Simulation summary

We ran DFT-HSE06 on a defect pair of a substitutional Si impurity at the Al site and a substitutional C impurity at the O site (Si_Al–C_O) in alpha-aluminium oxide [R-3c] (charge 0, spin 1/2, about C1 symmetry, nucleus: Al with 5 O at 1.86 to 2.04 Å and 1 C at 2.00 Å, 2.0 Å from the atom with the most spin) and found that its quadrupole coupling eQVzz/h of ²⁷Al is -11.1 MHz, its field-gradient asymmetry η is 0.28, its net spin on the atom (in its Voronoi cell) is 0.024 electrons, its net s spin on the atom (in its PAW sphere) is 0.004 electrons, its net p spin on the atom (in its PAW sphere) is 0.007 electrons and its net d spin on the atom (in its PAW sphere) is 0.005 electrons.